Formula  Symmetry  Case  Method  Result
MgBeSi2P4  I-4  (100) surface  the study of adsorption in HSE06 (starting from r²SCAN's structures)  hybrid-DFT (HSE06) adsorption energy for *O -2.06 eV; hybrid-DFT (HSE06) adsorption energy for *S -1.98 eV; HSE06 adsorption energy of O relative to that of S -0.08 eV
tetragonal ordered Hg<sub>0.25</sub>Zn<sub>0.75</sub>Te(102) surface  No. 121  -  the study of adsorption in HSE06 (starting from r²SCAN+rVV10's structures)  hybrid-DFT (HSE06) adsorption energy for *O 2.00 eV; hybrid-DFT (HSE06) adsorption energy for *S 0.72 eV; HSE06 adsorption energy of O relative to that of S 1.275 eV
orthorhombic Al<sub>5</sub>As<sub>3</sub>S<sub>3</sub>(110) surface  No. 25  -  the study of adsorption in HSE06 (starting from r²SCAN's structures)  hybrid-DFT (HSE06) adsorption energy for *O -2.44 eV; hybrid-DFT (HSE06) adsorption energy for *S -2.24 eV; HSE06 adsorption energy of O relative to that of S -0.20 eV
tetragonal La<sub>10</sub>Se<sub>19</sub>(001) surface  No. 86  -  the study of adsorption in HSE06 (starting from r²SCAN+rVV10's structures)  hybrid-DFT (HSE06) adsorption energy for *O 1.19 eV; hybrid-DFT (HSE06) adsorption energy for *S 0.43 eV; HSE06 adsorption energy of O relative to that of S 0.76 eV
tetragonal HfMoN(100) surface  No. 129  -  the study of adsorption in HSE06 (starting from r²SCAN's structures)  hybrid-DFT (HSE06) adsorption energy for *O -2.114 eV
Nb<sub>2</sub>AlC MAX phase(0001) surface  -  -  the study of adsorption in HSE06 (starting from r²SCAN's structures)  hybrid-DFT (HSE06) adsorption energy for *O -2.698 eV
tetragonal La<sub>10</sub>Te<sub>19</sub>(001) surface  No. 86  -  the study of adsorption in HSE06 (starting from r²SCAN+rVV10's structures)  hybrid-DFT (HSE06) adsorption energy for *O 0.74 eV; hybrid-DFT (HSE06) adsorption energy for *S -0.04 eV; HSE06 adsorption energy of O relative to that of S 0.78 eV
monoclinic AgCdAlTe<sub>3</sub>(010) surface  No. 8  -  the study of adsorption in HSE06 (starting from r²SCAN+rVV10's structures)  hybrid-DFT (HSE06) adsorption energy for *O 1.03 eV; hybrid-DFT (HSE06) adsorption energy for *S 0.32 eV; HSE06 adsorption energy of O relative to that of S 0.71 eV